With PET-OMAD-S (machine-learned potential), we obtain for Sc3In2N5 (R-3m) (+2.4% biaxial strain in the (0001) plane) an energy relative to the unstrained cell of 17.04 meV/atom and a mean in-plane stress, positive in tension of 9.424 GPa.
Calculations on alpha-quartz SiO2 (P3221) (-2% biaxial strain in the (0001) plane) with PET-OMat-S+D3(BJ) (machine-learned potential) yield an energy relative to the unstrained cell of 2.956 meV/atom and a mean in-plane stress, positive in tension of -1.937 GPa.
Calculations on WMo2N3 (P-6m2) (+2% biaxial strain in the (11-20) plane, other dimensions held) with PET-OMat-S (machine-learned potential) yield an energy relative to the unstrained cell of 21.43 meV/atom and a mean in-plane stress, positive in tension of 15.98 GPa.
Calculations on Ga<sub>4</sub>P<sub>2</sub>AsSb (Cm) (applied [100]–[010] shear of +1.5%) with PBE yield an energy relative to the unstrained cell of 0.533 meV/atom and a shear stress of 0.490 GPa.
With PBEsol, we obtain for Ge<sub>3</sub>Si (P3m1) ((0001)-plane biaxial strain: -2.25%) (remark: doubtful) an energy relative to the unstrained cell of 13.76 meV/atom.
With PBE+D3(BJ), we obtain for WMoS<sub>4</sub> (P-6m2) ((0001) biaxial strain, ε<sub>∥</sub> = +2%, ε<sub>⊥</sub> = 0) an energy relative to the unstrained cell of 11.89 meV/atom and a mean in-plane stress, positive in tension of 5.486 GPa.
With GFN1-xTB (tight binding), we obtain for GaAlP2 (Pmc21) (+2.4% uniaxial strain along [001]) an energy relative to the unstrained cell of 5.012 meV/atom and a uniaxial stress, positive in tension of 3.019 GPa.
Calculations on CdZnGa<sub>4</sub>O<sub>8</sub> (F-43m) ((110) biaxial strain, ε<sub>∥</sub> = -3.6%, ε<sub>⊥</sub> = 0) with PBEsol yield an energy relative to the unstrained cell of 40.19 meV/atom and a mean in-plane stress, positive in tension of -17.06 GPa.
Calculations on CdHgTe<sub>2</sub> (Pmc2<sub>1</sub>) (+1.2% [100] uniaxial strain) with r2SCAN yield an energy relative to the unstrained cell of 0.543 meV/atom and a uniaxial stress, positive in tension of 0.448 GPa.
With LDA, we obtain for WMoN<sub>2</sub> (P6<sub>3</sub>/mmc) (under uniaxial strain of +3% in the [1-100] direction, other dimensions fixed) (remark: doubtful) an energy relative to the unstrained cell of 17.41 meV/atom.
With SevenNet-0 (machine-learned potential), we obtain for CoCuSbP (P3m1) ((11-20)-plane biaxial strain: -1%) an energy relative to the unstrained cell of 1.359 meV/atom and a mean in-plane stress, positive in tension of -1.405 GPa.
With PET-MAD-S 1.6 (machine-learned potential), we obtain for SbTiNbO<sub>6</sub> (P-1) ((001) biaxial strain, ε<sub>∥</sub> = +1%, ε<sub>⊥</sub> = 0) an energy relative to the unstrained cell of 1.838 meV/atom and a mean in-plane stress, positive in tension of 2.354 GPa.
Calculations on ZrTi2Nb2N5 (R3m) (-1.2% uniaxial strain along [0001]) with r2SCAN yield an energy relative to the unstrained cell of 1.446 meV/atom and a uniaxial stress, positive in tension of -3.329 GPa.
With EAM (force field), we obtain for CuZr (Pm-3m) (+1% biaxial strain in the (111) plane) an energy relative to the unstrained cell of 2.494 meV/atom and a mean in-plane stress, positive in tension of 2.336 GPa.
Calculations on TiTaRu<sub>2</sub> (P4/mmm) (under uniaxial strain of +1% in the [001] direction, other dimensions fixed) with SevenNet-l3i5 (machine-learned potential) yield an energy relative to the unstrained cell of 1.395 meV/atom and a uniaxial stress, positive in tension of 2.878 GPa.
Calculations on Sb2SSeI2 (Pmn21) (+2.4% uniaxial strain along [010], other dimensions held) with PBE+D3(BJ) yield an energy relative to the unstrained cell of 1.615 meV/atom and a uniaxial stress, positive in tension of 0.727 GPa.
With GFN1-xTB (tight binding), we obtain for In<sub>6</sub>P<sub>5</sub>Sb (Cm) (+0.5% [100] uniaxial strain) an energy relative to the unstrained cell of 0.098 meV/atom and a uniaxial stress, positive in tension of 0.226 GPa.
With PET-OMAD-S (machine-learned potential), we obtain for TiSO5 (Pnma) (+0.8% biaxial strain in the (100) plane) an energy relative to the unstrained cell of 0.865 meV/atom and a mean in-plane stress, positive in tension of 1.261 GPa.
Calculations on BaTeSe (Fmmm) ((010)-plane biaxial strain: +0.5%) with PET-OMat-S (machine-learned potential) yield an energy relative to the unstrained cell of 0.427 meV/atom and a mean in-plane stress, positive in tension of 0.374 GPa.
Calculations on γ-GaSe (R3m) (+0.75% biaxial strain in the (0001) plane) with MACE-MPA-0+D3(BJ) (machine-learned potential) yield an energy relative to the unstrained cell of 0.920 meV/atom and a mean in-plane stress, positive in tension of 0.783 GPa.
With PBE+D3(BJ), we obtain for BiIr2NbS8 (Pmn21) (-1% biaxial strain in the (001) plane) an energy relative to the unstrained cell of 2.469 meV/atom and a mean in-plane stress, positive in tension of -2.006 GPa.
Calculations on Cu<sub>2</sub>InAlO<sub>4</sub> (C2/m) (+1% [100] uniaxial strain) with SevenNet-0+D3(BJ) (machine-learned potential) yield an energy relative to the unstrained cell of 1.027 meV/atom and a uniaxial stress, positive in tension of 2.838 GPa.
With MACE-MPA-0 (machine-learned potential), we obtain for a freestanding sheet of SnSiSSe<sub>3</sub> (isotropic in-plane strain of +2.4%) an energy relative to the unstrained cell of 12.74 meV/atom and a mean in-plane stress, positive in tension of 2.083 N/m.
Calculations on Pb6Sn2Se3Te5 (Amm2) (-0.5% biaxial strain in the (001) plane) with PET-OMat-S (machine-learned potential) yield an energy relative to the unstrained cell of 0.553 meV/atom and a mean in-plane stress, positive in tension of -0.543 GPa.
With LDA, we obtain for Ba2SrCaTi4O12 (I4/mmm) (-1% biaxial strain in the (110) plane) (remark: doubtful) an energy relative to the unstrained cell of 2.828 meV/atom.
With MACE-MPA-0 (machine-learned potential), we obtain for MgAl<sub>3</sub> (Cmmm) ((001)-plane biaxial strain: -3%) an energy relative to the unstrained cell of 11.34 meV/atom and a mean in-plane stress, positive in tension of -3.320 GPa.
Calculations on WSi<sub>3</sub>C<sub>4</sub> (P3m1) ((0001) biaxial strain, ε<sub>∥</sub> = +2.25%, ε<sub>⊥</sub> = 0) with SevenNet-0 (machine-learned potential) yield an energy relative to the unstrained cell of 14.91 meV/atom and a mean in-plane stress, positive in tension of 9.081 GPa.
With MACE-MPA-0 (machine-learned potential), we obtain for Pb<sub>2</sub>SbVO<sub>6</sub> (Amm2) (+1% [010] uniaxial strain) an energy relative to the unstrained cell of 0.786 meV/atom and a uniaxial stress, positive in tension of 1.842 GPa.
With GFN1-xTB (tight binding), we obtain for Sn (Fm-3m) (-2.4% [111] uniaxial strain) an energy relative to the unstrained cell of 9.834 meV/atom and a uniaxial stress, positive in tension of -6.306 GPa.
With PBE, we obtain for HgZnS<sub>2</sub> (P3m1) (+2% [11-20] uniaxial strain) an energy relative to the unstrained cell of 1.428 meV/atom and a uniaxial stress, positive in tension of 1.053 GPa.
With GFN1-xTB (tight binding), we obtain for normal spinel MgGa<sub>2</sub>O<sub>4</sub> ((001)-plane biaxial strain: +2%) an energy relative to the unstrained cell of 2.192 meV/atom and a mean in-plane stress, positive in tension of 1.543 GPa.
With MEAM (force field), we obtain for MnFeCo<sub>2</sub>Ni<sub>4</sub> (C2/m) (-1.2% [001] uniaxial strain) an energy relative to the unstrained cell of 1.126 meV/atom and a uniaxial stress, positive in tension of -2.723 GPa.